Within DFT-r2SCAN, orthorhombic TiWB2 in Amm2 is found to have a heat of formation of -0.8 eV per atom.
AcFe4Al8 in I4/mmm was studied in DFT-r2SCAN, where its heat of formation equals -0.3 eV per atom.
Within r²SCANh, monoclinic Cd2Zn2Te3Se in C2 is found to have a heat of formation of -0.7 eV per atom.
Within DFT-r2SCAN, cubic HfZrFe4 in F-43m is found to have a heat of formation of -0.2 eV per atom.
Within DFT-r2SCAN, tetragonal ZnInAlTe4 in I-4 is found to have a heat of formation of -0.5 eV per atom.
Within r²SCAN+rVV10, Cs3KHg2F9 in P-3m1 is found to have a heat of formation of -2.4 eV per atom.
Within r²SCAN+rVV10, monoclinic BiScO4 in P2/c is found to have a heat of formation of -2.2 eV per atom.
monoclinic Hf8ON2 in C2/m was studied in DFT-r2SCAN, where its heat of formation equals -1.3 eV per atom.